Crystal; Space group; System; Method; Remark; Result
titanium nitride; P-62m; -; rSCAN; -; mean density of states in a window of roughly ±0.4 eV centred on E_F 0.661 states/eV per atom
Zr2PtCo3Si4; P-4m2; -; MS0; -; mean density of states in a window of roughly ±0.4 eV centred on E_F 0.412 states/eV per atom
LuScSe4; P4mm; SL with (m, n) = (1, 1); r²SCAN; -; mean density of states in a window of roughly ±0.4 eV centred on E_F 0.151 states/eV per atom
MgAu3; Pmmn; -; PBEsol; -; mean density of states in a window of roughly ±0.4 eV centred on E_F 0.291 states/eV per atom
TiMoMgC; P63mc; -; LDA; -; mean density of states in a window of roughly ±0.4 eV centred on E_F 0.665 states/eV per atom
TaAl2; Pnma; -; HSE06; -; mean density of states in a window of roughly ±0.4 eV centred on E_F 0.302 states/eV per atom
TiIr2Cu; P4/mmm; -; r²SCAN; doubtful: the average over energy may be far from the value at the Fermi level itself, and can even change the other way; mean density of states in a window of roughly ±0.4 eV centred on E_F 0.706 states/eV per atom
CdHgSeS; R-3m; SL with (m, n) = (4, 4); r²SCAN; doubtful: the k-mesh, or the interpolation on it, may be too coarse; mean density of states in a window of roughly ±0.4 eV centred on E_F 0.305 states/eV per atom
CaLaTe2; P4/mmm; -; PBEsol; -; "mean density of states in a window of roughly ±0.4 eV centred on E_F 0.426 states/eV per atom; highest phonon frequency at q = 0 for the cell used in the calculation 167.8 cm-1"
AlInB4; Pmmm; SL with (m, n) = (1, 1); PBEsol; -; mean density of states in a window of roughly ±0.4 eV centred on E_F 0.159 states/eV per atom
Hf3Zr3N2; R-3; 2 + 2 superlattice; r²SCAN; -; mean density of states in a window of roughly ±0.4 eV centred on E_F 0.667 states/eV per atom
Zr2InAl; Cmmm; -; r2SCAN+rVV10; -; mean density of states in a window of roughly ±0.4 eV centred on E_F 0.643 states/eV per atom